Computed values

crystal & method & remark & result \\
\hline
amorphous 41.4ZrO2–14.9La2O3–29.9SiO2–13.8TiO2 (mol%) & r2SCAN+rVV10 & a learned potential made the glass; this method failed its lab check; its conductivities tend to be low & Allen-Feldman thermal conductivity (600 K) 0.903 W/(m K) \\
amorphous Si67Zr18Al15 oxide & r2SCAN+rVV10 & a learned potential made the glass & density 2.787 g/cm³; Young's modulus 69.406 GPa; mean coordination of the cations 4.309; mean bond length 1.751 Å; formation energy -3.085 eV/atom \\